First-principles data

RbNdTa₂O₆ (Pm)
functional: DFT (r2SCAN)
mass density: 7.55 g/cm^3
energy relative to competing phases: 87 meV atom⁻¹
DOS(E_F): 0.10 per eV per atom

Ba₂TaO₅ (P2₁)
functional: DFT (r2SCAN)
mass density: 6.93 g/cm^3
energy relative to competing phases: 32 meV atom⁻¹
atomization energy per atom: 6.31 eV per atom

BaB₂C₂ (I4/mcm)
functional: r2SCAN+rVV10
mass density: 4.61 g/cm^3
atomization energy per atom: 6.37 eV per atom

CaMg3Zn2Bi4 (C2/m)
functional: r2SCAN+rVV10
mass density: 6.60 g/cm^3
atomization energy per atom: 2.45 eV per atom
DOS(E_F): 0.011 per eV per atom

CaNiGe2O6 (C2/c)
functional: DFT (r2SCAN)
mass density: 4.81 g/cm^3
energy relative to competing phases: 9 meV atom⁻¹
atomization energy per atom: 5.22 eV per atom

Sr₃Zn₂O₅ (Ccce)
functional: DFT (r2SCAN)
mass density: 5.11 g/cm^3
atomization energy per atom: 4.67 eV per atom

CsPtGe (Cmce)
functional: DFT (r2SCAN)
mass density: 6.74 g/cm^3
energy relative to competing phases: -27 meV atom⁻¹
atomization energy per atom: 3.88 eV per atom
DOS(E_F): 0.27 per eV per atom

V₂CoGeSb (P6̄m2)
functional: DFT (r2SCAN)
mass density: 7.40 g/cm^3
energy relative to competing phases: 112 meV atom⁻¹
atomization energy per atom: 4.31 eV per atom
DOS(E_F): 1.13 per eV per atom

ZnSn₂Sb₂ (C2/m)
functional: r2SCAN+rVV10
mass density: 5.67 g/cm^3
atomization energy per atom: 2.84 eV per atom
DOS(E_F): 0.06 per eV per atom

CoGeNS₂ (C2/m)
functional: r2SCAN+rVV10
mass density: 4.09 g/cm^3
energy relative to competing phases: 85 meV atom⁻¹
atomization energy per atom: 4.33 eV per atom

MnIr2B (P-6m2)
functional: DFT (r2SCAN)
mass density: 15.00 g/cm^3
energy relative to competing phases: 76 meV atom⁻¹
atomization energy per atom: 6.23 eV per atom
DOS(E_F): 0.29 per eV per atom

InThMo₂N₅ (R3)
functional: DFT (r2SCAN)
mass density: 8.47 g/cm^3
energy relative to competing phases: 124 meV atom⁻¹
atomization energy per atom: 5.58 eV per atom
DOS(E_F): 0.16 per eV per atom

Ag2ZrGa (Cmcm), no spin
functional: DFT (r2SCAN)
mass density: 8.36 g/cm^3
atomization energy per atom: 3.82 eV per atom
DOS(E_F): 0.392 per eV per atom

NdTi₅Sb (R3m), no spin
functional: DFT (r2SCAN)
mass density: 5.64 g/cm^3
DOS(E_F): 1.485 per eV per atom

KW4O12 (Im-3m)
functional: DFT (r2SCAN)
mass density: 7.15 g/cm^3
energy relative to competing phases: 38 meV atom⁻¹
atomization energy per atom: 6.25 eV per atom
DOS(E_F): 0.12 per eV per atom

CrTiF₈ (P2₁)
functional: r2SCAN+U+rVV10
mass density: 3.50 g/cm^3
energy relative to competing phases: 3 meV atom⁻¹

TcRu3 (Pmmn)
functional: DFT (r2SCAN)
mass density: 12.21 g/cm^3
energy relative to competing phases: 5 meV atom⁻¹
atomization energy per atom: 6.35 eV per atom
DOS(E_F): 0.68 per eV per atom

Ni₃Ga₂Sb₄ (I4/mmm)
functional: r2SCAN+rVV10
mass density: 7.13 g/cm^3
energy relative to competing phases: 431 meV atom⁻¹
atomization energy per atom: 3.40 eV per atom
DOS(E_F): 0.42 per eV per atom

CdGa2O2 (P-3m1)
functional: DFT (r2SCAN)
mass density: 6.04 g/cm^3
energy relative to competing phases: 284 meV atom⁻¹
atomization energy per atom: 3.62 eV per atom
DOS(E_F): 0.21 per eV per atom

Lu₂RuO₅ (P4₂/m), no spin
functional: DFT (r2SCAN)
mass density: 8.83 g/cm^3
atomization energy per atom: 6.41 eV per atom
DOS(E_F): 0.835 per eV per atom

AlMo₂N₅ (P3m1)
functional: DFT (r2SCAN)
mass density: 6.19 g/cm^3
energy relative to competing phases: 89 meV atom⁻¹
atomization energy per atom: 5.50 eV per atom
DOS(E_F): 0.05 per eV per atom

CaMgRh2O5 (P21/m)
functional: DFT (r2SCAN)
mass density: 6.10 g/cm^3
energy relative to competing phases: 39 meV atom⁻¹
atomization energy per atom: 5.12 eV per atom

Ta₃Bi (P4/mmm)
functional: r2SCAN+rVV10
mass density: 14.73 g/cm^3
atomization energy per atom: 6.87 eV per atom
DOS(E_F): 0.815 per eV per atom

Au₂Al₃ (R3̄m)
functional: DFT (r2SCAN)
mass density: 8.42 g/cm^3
atomization energy per atom: 3.96 eV per atom
DOS(E_F): 0.279 per eV per atom

MgTaN₂ (Pmma), no spin
functional: DFT (r2SCAN)
mass density: 9.39 g/cm^3
atomization energy per atom: 6.14 eV per atom
DOS(E_F): 0.064 per eV per atom

Fe₃Te (P6₃/mmc)
functional: DFT (r2SCAN)
mass density: 7.78 g/cm^3
energy relative to competing phases: 227 meV atom⁻¹
atomization energy per atom: 3.91 eV per atom
DOS(E_F): 0.12 per eV per atom

Ni₃SnO₅ (Cm)
functional: r2SCAN+U+rVV10
mass density: 6.48 g/cm^3

InGaSnGe2Te (Pmma)
functional: r2SCAN+rVV10
mass density: 5.50 g/cm^3
energy relative to competing phases: 46 meV atom⁻¹
atomization energy per atom: 3.40 eV per atom
DOS(E_F): 0.06 per eV per atom

Ta3CoB3 (Cmcm)
functional: DFT (r2SCAN)
mass density: 13.65 g/cm^3
energy relative to competing phases: 14 meV atom⁻¹
atomization energy per atom: 7.49 eV per atom
DOS(E_F): 0.27 per eV per atom

VO₂(B)
functional: r2SCAN+rVV10
mass density: 4.11 g/cm^3
atomization energy per atom: 6.22 eV per atom
DOS(E_F): 0.33 per eV per atom
experiment: density 4.05 g/cm³ (VO2(B)); VO2 (P21/c): cohesive energy 5.96 eV per atom (heats of formation)

VMoSiO₅ (C2/c)
functional: r2SCAN+U
mass density: 4.48 g/cm^3

CoGaSn2Sb3 (P-1)
functional: r2SCAN+rVV10
mass density: 6.32 g/cm^3
energy relative to competing phases: 147 meV atom⁻¹
atomization energy per atom: 3.31 eV per atom
DOS(E_F): 0.13 per eV per atom